SevenNet-l3i5 (machine-learned potential) predicts that Ir₇Ge (space group Fm3̄m) has a bulk modulus B of 336 GPa.

PBEsol gives SrGeCl6 (space group Fm-3m) a bulk modulus B of 26 GPa.

PET-OMAD-S+D3(BJ) (machine-learned potential) predicts that Al₄GaN₅ (space group I4̄m2) has a bulk modulus B of 199 GPa.

PBEsol gives MnCo₂B₄ (space group Immm) a bulk modulus B of 310 GPa.

r2SCAN gives NaAlAsH (space group P6₃mc) a bulk modulus B of 40 GPa.

r2SCAN predicts that SrCaO₄ (space group C2/m) has a bulk modulus B of 80 GPa.

MACE-MPA-0 (machine-learned potential) predicts that RhIn3 (space group Cmcm) has a bulk modulus B of 74 GPa.

PET-OMat-S (machine-learned potential) predicts that CoNi6Cu5 (space group Immm) has a bulk modulus B of 179 GPa.